At the DFT-PBE level, Ir2 Ni1 Pd1 Si4 in Pm shows a near-Fermi-level density of states (DOS, window half-width ≈ 0.2 eV) of 0.261 states/eV per atom.
At the DFT-PBEsol level, a sheet of Ga2SeTe2 (on the lattice of Sb2SeTe2) shows a near-Fermi-level density of states (DOS, window half-width ≈ 0.2 eV) of 0.676 states/eV per atom.
According to DFT (LDA), InGaAsSb in R3m (+2% biaxial strain in the (0001) plane) has a near-Fermi-level density of states (DOS, window half-width ≈ 0.2 eV) of 0.103 states/eV per atom, an E(ε) − E(0) of 6.588 meV per atom and an avg. in-plane stress (+ = tension) of 1.915 GPa.
According to DFT (LDA), Pt1 Ru3 in Pm-3m has a near-Fermi-level density of states (DOS, window half-width ≈ 0.2 eV) of 0.981 states/eV per atom and a Fermi-surface average of vF of 5.954 10⁵ m/s.
According to DFT-PBE, As1 Cd1 Pd5 in P4/mmm has a near-Fermi-level density of states (DOS, window half-width ≈ 0.2 eV) of 0.361 states/eV per atom.
According to DFT-PBEsol, ordered VSe0.5S0.5 in Pmmn (biaxially strained by +1.6% in the (010) plane) has a near-Fermi-level density of states (DOS, window half-width ≈ 0.2 eV) of 0.883 states/eV per atom, an E(ε) − E(0) of 4.528 meV per atom and an avg. in-plane stress (+ = tension) of 3.144 GPa.
According to DFT-PBEsol, C1 N4 Ti5 in I4/m has a near-Fermi-level density of states (DOS, window half-width ≈ 0.2 eV) of 0.372 states/eV per atom.
According to DFT (LDA), As1 B1 Ga1 Sb1 in R3m (remark: doubtful) has a near-Fermi-level density of states (DOS, window half-width ≈ 0.2 eV) of 0.327 states/eV per atom.
According to DFT (LDA), Cd2 Ge1 S4 Zn1 in Amm2 (P = 6 GPa) (remark: doubtful) has a near-Fermi-level density of states (DOS, window half-width ≈ 0.2 eV) of 0.121 states/eV per atom.
According to WC, Ag1 O3 Sc1 in Pm-3m (lattice fixed to that of LaAgO3) (remark: doubtful) has a near-Fermi-level density of states (DOS, window half-width ≈ 0.2 eV) of 0.222 states/eV per atom.
According to DFT-r2SCAN, Sn4SiGe5 in Imm2 (+1.5% biaxial strain in the (001) plane) has a near-Fermi-level density of states (DOS, window half-width ≈ 0.2 eV) of 0.053 states/eV per atom, an E(ε) − E(0) of 3.748 meV per atom and an avg. in-plane stress (+ = tension) of 1.435 GPa.
According to DFT-PBEsol, HfW in Pm-3m (+0.8% biaxial strain in the (110) plane) has a near-Fermi-level density of states (DOS, window half-width ≈ 0.2 eV) of 1.540 states/eV per atom, a Fermi-surface average of vF of 5.085 10⁵ m/s, an E(ε) − E(0) of 2.026 meV per atom and an avg. in-plane stress (+ = tension) of 2.203 GPa.